DFT results

Crystal & Symmetry & Theory & Calculated band gap [eV] \\
\hline
Ag2SiS3 & P21/c & HSE06 & 2.54 \\
Y6Fe2In & Immm & r2SCAN+rVV10 & 0.00 \\
Ca3YTe4 & Cmmm & r2SCAN+rVV10 & 0.00 \\
Rb24La7VSb16O48 & P-3m1 & HSE06 & 3.36 \\